polar orthorhombic (Pca21) HfO2 with La on 3.12% of the cation sites and V on 3.12% of the cation sites, stress-free, one quasi-random Hf30LaVO64 cell, single domain, axis 1 the long one and 3 along the polarization as counted from fluorite | LDA (remark: not checked against measurements) | C44 87 GPa | C55 79 GPa | C66 127 GPa
Pca21-phase Hf0.5Zr0.5O2 with magnesium on 3.12% of its cation sites, 1.56% of its O sites vacant to compensate and a further 1.56% vacant without compensation, stress-free, one quasi-random Zr16Hf15MgO62 cell, single domain, axis 1 the long one and 3 along the polarization as counted from fluorite | r2SCAN+rVV10 (remark: not checked against measurements) | C44 81 GPa | C55 82 GPa | C66 121 GPa
polar orthorhombic (Pca21) HfO2 with Ca on 6.25% of the cation sites and W on 6.25% of the cation sites, stress-free, one quasi-random Hf28Ca2W2O64 cell, single domain, axis 1 the long one and 3 along the polarization as counted from fluorite | r2SCAN (remark: not checked against measurements) | C44 89 GPa | C55 82 GPa | C66 122 GPa
polar Pca2₁ phase of HfO2 with 3.12 cat.% La and H on 1.56% of anion sites, stress-free, one quasi-random Hf31LaO63H cell, single domain, axis 1 the long one and 3 along the polarization as counted from fluorite | LDA (remark: not checked against measurements) | C44 95 GPa | C55 97 GPa | C66 136 GPa
polar orthorhombic (Pca21) Hf0.5Zr0.5O2 with Se on 1.56% of the anion sites, stress-free, one quasi-random Hf16Zr16O63Se cell, single domain, axis 1 the long one and 3 along the polarization as counted from fluorite | LDA (remark: not checked against measurements) | C44 86 GPa | C55 94 GPa | C66 124 GPa